| Formula | Symmetry | Case | Theory | Acceptor-related photoluminescence bandwidth (room temperature) [eV] |
|---|---|---|---|---|
| Cu3In2GaSe6 | C2 | Ni_Cu | the study of a defect (r2SCAN, along one configuration coordinate) | 0.15 |